DFT results

Task: estimate the r2SCAN+rVV10 result for the band of the bend of OH bonded to Si (mixed with the Si-O stretch of OH bonded to Si; motion of the slab's own bonds; the higher in wavenumber of 2 such; 4 modes per cell) at the reacting site before the step O-SiMe3* + BCl3 → O-BCl2* + SiMe3Cl (earlier: SiMe3(NMe2) binds at O-H and loses NMe2 as HNMe2) on Q³ α-cristobalite SiO2(101) surface (4.9 SiOH nm⁻²) (1.6 nm² cell).
Answer: share of the named motion in the band 55 %